DFT results

crystal  space group  case  method  work function φ [eV]
Co$_{2}$Si$_{2}$Y  I4/mmm  (100)-oriented surface, t$_{film}$ = 11.5 Å  r²SCAN  4.26